DFT results

When the (10-1) surface of WP3O9 [Cc] (ending in O over O, O and W, from the bulk band edges) is calculated with r2SCAN+U, the ionisation energy is 7.99 eV.
We ran DFT-HSE06 on the (10-10) surface of trigonal F6 Ni1 Pd1 Zn1 [P-31c, No. 163] (top layer half a plane of Pd2F4, then ZnNiF4, from the bulk band edges) and found that its ionisation energy is 8.73 eV.
We ran r2SCAN+rVV10 on the (0 1 0) surface of monoclinic O4 P1 Sb1 [P2_1/m, No. 11] (top layer O, then SbPO2, from the bulk band edges) and found that its ionisation energy is 8.30 eV.
We ran DFT-HSE06 on the (1 0 2) surface of monoclinic As3 Br1 O6 Pb2 [P2_1/m, No. 11] (top layer Pb, then O, from the bulk band edges) and found that its ionisation energy is 6.09 eV.
We ran DFT-HSE06 on the (0 1 0) surface of orthorhombic P1 S4 Tl3 [Pnma, No. 62] (top layer Tl, then S, from the bulk band edges) and found that its ionisation energy is 5.24 eV.
When the (1 0 0) surface of double perovskite Ba2GdNbO6 [I4/m, No. 87] (top layer O, then O and Ba2GdNbO2, from the bulk band edges) is calculated with DFT-HSE06, the ionisation energy is 6.70 eV.
We ran r2SCAN+rVV10 on the (0 1 0) surface of monoclinic Se2 Te1 Zn3 [Cc, No. 9] (top layer ZnTeSe, then Zn, from the bulk band edges) and found that its ionisation energy is 5.70 eV.
We ran r2SCAN+rVV10 on the (0 1 2) surface of triclinic C20H28N8Na2NiO6 [P-1, No. 2] (top layer N (out of NH), then H (out of 3 H), C (out of C2O), H (out of CNH), CN (out of C2NH2), H (out of CH), C (out of CH), CH2 (out of C2NH2), OH, CN (out of CNH), CO (out of C2O), 2 H (out of 3 H), Na, H (out of NH) and C, from the bulk band edges) and found that its ionisation energy is 5.17 eV.
When the (0 0 1) surface of orthorhombic Ge1 Mg6 Sn2 [Immm, No. 71] (top layer Mg2Sn, then Mg2Ge, from the bulk band edges) is calculated with DFT-HSE06, the ionisation energy is 4.09 eV.
When the (001) surface of Ba2CrO4 [P21/c] (ending in Ba over O, pattern: 1 of 2 that end so, from the bulk band edges) is calculated with r2SCAN+U, the ionisation energy is 2.30 eV.
We ran DFT-HSE06 on the (1 0 0) surface of half-Heusler LiAlSi (top layer LiAl, then Si, from the bulk band edges) and found that its ionisation energy is 3.48 eV.
We ran DFT-r2SCAN on the (100) surface of HfP2O7 [Pa-3] (ending in O over P, from the bulk band edges) and found that its ionisation energy is 10.04 eV.
We ran r2SCAN+rVV10 on the (0 0 1) surface of orthorhombic Cs1 Cu1 La2 Se4 [Cmcm, No. 63] (top layer Se, then La, from the bulk band edges) and found that its ionisation energy is 5.04 eV.
When the (1 0 1) surface of tetragonal As1 O4 Rh1 [I4_1md, No. 109] (top layer half a plane of As, then O, from the bulk band edges) is calculated with DFT-HSE06, the ionisation energy is 7.63 eV.
We ran r2SCAN+U on the (1 1 0) surface of monoclinic Co1 F9 Ga2 [C2/m, No. 12] (top layer half a plane of F, then GaF, from the bulk band edges) and found that its ionisation energy is 11.08 eV.
When the (1 1 -1) surface of monoclinic Cu1 Ga1 S1 Se1 [Cc, No. 9] (top layer Cu, then S and Cu, from the bulk band edges) is calculated with DFT-HSE06, the ionisation energy is 5.63 eV.
When the (0 0 1) surface of orthorhombic As1 O5 Sb1 [P2_12_12_1, No. 19] (top layer 2 O, then Sb, from the bulk band edges) is calculated with DFT-HSE06, the ionisation energy is 10.75 eV.
When the (10-17) surface of rhombohedral Ba2 S1 Se1 [R-3m, No. 166] (top layer half a plane of S, then Ba, from the bulk band edges) is calculated with r2SCAN+rVV10, the ionisation energy is 4.79 eV.
When the (100) surface of BaAgSF [P4/nmm] (ending in BaAgSF over BaAgSF, from the bulk band edges) is calculated with DFT-HSE06, the ionisation energy is 4.69 eV.
We ran DFT-r2SCAN on the (1 0 0) surface of orthorhombic Ba1 C2 Ca2 F2 O6 [Cmcm, No. 63] (top layer BaF2, then CaO, from the bulk band edges) and found that its ionisation energy is 5.53 eV.
We ran DFT-r2SCAN on the (10-12) surface of hexagonal C1 Si1 [P6_3mc, No. 186] (top layer C (out of Si2C), then Si, C (out of C1 Si1), Si, C (out of SiC2), C (out of C1 Si1), half a plane of Si, Si, C1 Si1, Si, 2 C, C (out of C1 Si1), Si2C, Si, Si, C, 2 C, C1 Si1, 2 Si, Si and C, from the bulk band edges) and found that its ionisation energy is 6.17 eV. Measurements on C1 Si1 (cubic, F-43m) find an ionisation energy of 7 eV (photoemission threshold).
When the (100) surface of Sr3Sn2O7 [I4/mmm] (ending in Sr3Sn2O7 over Sr3Sn2O7, from the bulk band edges) is calculated with DFT-r2SCAN, the ionisation energy is 4.96 eV.
When the (1 0 2) surface of kesterite-type Cu2ZnGeSe4 (top layer Cu2ZnGeSe4, then Cu2ZnGeSe4, from the bulk band edges) is calculated with DFT-HSE06, the ionisation energy is 5.67 eV.
When the (1 0 0) surface of orthorhombic Bi1 H1 O6 Se2 [Cmc2_1, No. 36] (top layer 2 O, then BiHSe2O2, from the bulk band edges) is calculated with DFT-HSE06, the ionisation energy is 6.89 eV.
We ran DFT-HSE06 on the (2 1 0) surface of argutite (GeO2) (top layer O, then O, Ge and O, from the bulk band edges) and found that its ionisation energy is 9.70 eV.
When the (1 1 1) surface of orthorhombic Cl4 Mg1 Na2 [Pbam, No. 55] (top layer 2 Cl, then Na, from the bulk band edges) is calculated with DFT-r2SCAN, the ionisation energy is 7.49 eV.
We ran DFT-HSE06 on the (0 1 1) surface of orthorhombic Al1 I4 Na1 [Pnma, No. 62] (top layer I, then I and I, from the bulk band edges) and found that its ionisation energy is 6.93 eV.
We ran DFT-HSE06 on the (001) surface of Na3AlS3 [P21/c] (ending in S over Na, from the bulk band edges) and found that its ionisation energy is 5.74 eV.
When the (1 0 0) surface of orthorhombic Li1 O2 Tb1 [Pnma, No. 62] (top layer O, then Tb, from the bulk band edges) is calculated with DFT-r2SCAN (remark: 4f levels left out), the ionisation energy is 6.81 eV.
We ran DFT-HSE06 on the (210) surface of HfOS [P213] (ending in O over OS, from the bulk band edges) and found that its ionisation energy is 7.28 eV.
When the (010) surface of arsenopyrite-type RuSbTe [P21/c] (ending in SbTe over 2 Ru, from the bulk band edges) is calculated with DFT-r2SCAN, the ionisation energy is 4.91 eV.
We ran DFT-r2SCAN on the (10-12) surface of trigonal Ag1 Al1 F6 Mg1 [P-31c, No. 163] (top layer 3 F, then F, from the bulk band edges) and found that its ionisation energy is 7.02 eV.